First-principles data

Formula, Symmetry, Case, Functional, Remark, Result
ScAl, No. 221, complex formed by O in an interstitial position and a Sc-site vacancy, LAK + defect scattering theory, not checked against measurements; may not be converged with the cell's size, dilute-limit defect resistivity per at.% 22.1 μΩ cm per at.%
PtSi, No. 62, off-center substitutional O at the Si site, PBEsol + defect scattering theory, "not checked against measurements; the crystal distorts easily, so it may depend on the cell; may depend on the cell's size; only metastable, as the same atoms are lower as a pair", "Tr(Δρ_0)/(3c) (c → 0) 49.2 μΩ cm per at.%; a-axis residual resistivity per atomic percent in the dilute limit 41.5 μΩ cm per at.%; Δρ_0,b/c in the dilute limit 44.6 μΩ cm per at.%; dilute-limit defect resistivity per at.% for current along c 61.5 μΩ cm per at.%"
PtAl2, Fm-3m, "interstitial N, having pushed one Pt off its site", LAK + defect scattering theory, "not checked against measurements; less reliable, as a host atom has left its site", dilute-limit defect resistivity per at.% 18.5 μΩ cm per at.%
HfAl, Cmcm, "interstitial N next to a vacancy of Al, in a hole beside the vacant site", LAK + defect scattering theory, not checked against measurements, Tr(Δρ_0)/(3c) (c → 0) 30.4 μΩ cm per at.%
Al2Ti, No. 65, "reconfigured defect derived from C substituting for Al, begun on the 2b Al site, with the a axis shorter than b", LAK + defect scattering theory, not checked against measurements; a host atom left its site as it relaxed, Tr(Δρ_0)/(3c) (c → 0) 66.3 μΩ cm per at.%
Al8Mo3, No. 12, "complex formed by N in an interstitial position and an Al-site vacancy, vacancy on the 4i Al site whose nearest neighbor is Mo at 2.55 Å, cell with β = 101°", LAK + defect scattering theory, "not checked against measurements; only the initial slope, as a whole at.% may add far less", Tr(Δρ_0)/(3c) (c → 0) 147 μΩ cm per at.%
CuAl2, No. 140, "complex formed by F in an interstitial position and a Cu-site vacancy, in a hole beside the vacant site", PBEsol + defect scattering theory, not checked against measurements; another form has nearly the same energy, Tr(Δρ_0)/(3c) (c → 0) 7.07 μΩ cm per at.%
NiSi2, No. 225, Ge on Si's site near Si on Ni's site, r²SCAN + defect scattering theory, not checked against measurements; the real crystal may never be dilute in its defects, dilute-limit defect resistivity per at.% 16.6 μΩ cm per at.%